Simulation summary

DFT (r2SCAN) predicts that IrOsTi₃ [P4/mmm] has a formation energy per atom of -0.8 eV/atom.